First-principles data

CaMn4O5 in I-4 by r²SCAN+U -> formation energy -2.19 eV/atom
UPd3Be2 in P6/mmm by PBE -> formation energy -0.41 eV/atom
BaScCu2P2 in P-3m1 by r2SCAN -> net magnetic moment 0.00 μB/atom
CuMgF4 in No. 14 by r2SCAN -> formation energy -2.82 eV/atom